Computed values

1. SrCaAl (P4/nmm): PBEsol (remark: without LO-TO splitting) top zone-centre optical mode 208 cm⁻¹
2. W (Im-3m), +2.25% uniaxial strain along [110], other dimensions held: HSE06 DOS near EF (about ±0.2 eV) 0.300 states/eV per atom, Fermi-surface average of vF 9.832 10⁵ m/s
3. CSi3 (P-4m2, No. 115): MS-PBEl DOS near EF (about ±0.2 eV) 0.081 states/eV per atom
4. SrZnAsH (P3m1): PBEsol C13 27.50 GPa, C33 68.74 GPa, C44 43.27 GPa, ν (Hill average) 0.212, polycrystalline longitudinal elastic wave velocity vl 4.551 km s⁻¹, isotropic aggregate VS 2.752 km s⁻¹
5. Mg3Zr2 (R-3m, No. 166), +1% (0001) biaxial strain: PET-MAD-S 1.6 (machine-learned potential) wavenumber of the lowest-lying optical phonon at the Brillouin zone centre (negative if imaginary) 57.21 cm⁻¹
6. V2AlZn5 (C222, No. 21): PET-OMat-S (machine-learned potential) wavenumber of the lowest-lying optical phonon at the Brillouin zone centre (negative if imaginary) 79.91 cm⁻¹
7. ordered Sr0.5Ca0.5Te (R-3m, No. 166): r2SCAN average volume per atom 35.1 Å³/atom
8. ordered K0.75Na0.25Cl (Cmmm, No. 65): MACE-MPA-0 (machine-learned potential) wavenumber of the lowest-lying optical phonon at the Brillouin zone centre (negative if imaginary) 63.69 cm⁻¹
9. Mo4SnGeC2 (P-6m2, No. 187): PBEsol wavenumber of the lowest-lying optical phonon at the Brillouin zone centre (negative if imaginary) 66.01 cm⁻¹, phonon resistivity ρph perpendicular to c at T = 300 K 31.59 μΩ cm, e-ph resistivity at 300 K (I ∥ c) 73.55 μΩ cm, electron-phonon coupling constant λ 0.751, electronic mean free path ℓ at 300 K 2.795 nm
10. Al4AsS3 (I4/mmm, No. 139): optPBE-vdW (remark: without LO-TO splitting) top zone-centre optical mode 265 cm⁻¹
11. Ti3Ir2NiGa2Al (Amm2): HISS average volume per atom 14.3 Å³/atom
12. MgZn3Hg2S5Se (Cm): B1WC theoretical VBM–CBM gap 1.57 eV
13. V4InC2As (P-6m2, No. 187): PBEsol wavenumber of the lowest-lying optical phonon at the Brillouin zone centre (negative if imaginary) 79.51 cm⁻¹, phonon resistivity ρph perpendicular to c at T = 300 K 25.86 μΩ cm, e-ph resistivity at 300 K (I ∥ c) 67.55 μΩ cm, electron-phonon coupling constant λ 0.350, electronic mean free path ℓ at 300 K 4.820 nm
14. half-Heusler HfCoBi (F-43m): PET-OMat-S (machine-learned potential) average volume per atom 19.8 Å³/atom
15. HgB2C8P8 (P-3m1): rVV10 effective mass of electrons 1.20 m_0
16. NbVS5 (P21/m): PET-MAD-S 1.6+D3(BJ) (machine-learned potential) K0 33 GPa
17. LaRhGa (C2/m): r2SCAN (remark: doubtful: two programs disagree under PBEsol) unit cell dimension a 10.25 Å
18. VTaC (R3m, No. 160): SevenNet-l3i5 (machine-learned potential) (remark: doubtful: the cell is unstable against strain in DFT) polycrystalline shear modulus in the Voigt-Reuss-Hill approximation 61.56 GPa, Hill Young's modulus EH 168.7 GPa, C11 335.4 GPa, C12 187.2 GPa, C13 160.5 GPa, C33 279.7 GPa
19. In2Ga2AsSbP2 (Pm, No. 6): HSE06 theoretical VBM–CBM gap 0.66 eV
20. SiO2 (P6322, No. 182), [0001] axis strained by +2.4%, remaining dimensions unchanged: PBEsol wavenumber of the lowest-lying optical phonon at the Brillouin zone centre (negative if imaginary) 41.17 cm⁻¹
21. WGa3 (Pmm2, No. 25): HSE06 DOS near EF (about ±0.2 eV) 0.266 states/eV per atom, Fermi-surface average of vF 6.368 10⁵ m/s
22. CuBS2 (I-42d): SevenNet-0+D3(BJ) (machine-learned potential) average volume per atom 13.7 Å³/atom
23. Pb2Ge2SeTe3 (R-3m, No. 166): B3LYP theoretical smallest direct gap 1.089 eV
24. AuSn2 (R-3m, No. 166): HSE06 (remark: doubtful; without LO-TO splitting) top zone-centre optical mode 103 cm⁻¹